Simulation summary

1. Ti2NbSn (space group P4/mmm): DFT-r2SCAN N(E) within ~0.4 eV of E_F 0.834 states/eV per atom
2. Pt2Mo (space group Immm, #71), (100) surface plane, d_slab = 6.9 Å: HSEsol+SOC work function φ 5.0 eV
3. Zn3Cu4 (space group I4/mmm, #139): rMS-RPBEl N(E) within ~0.4 eV of E_F 0.261 states/eV per atom
4. Y8Si3Te4Se (space group R-3m, #166), neutral Y-site vacancy (VY) (next to 3 Si and 3 Te), 32-site supercell, all Δμ = 0 relative to the elemental phases: DFT-PBEsol defect formation energy 4.4 eV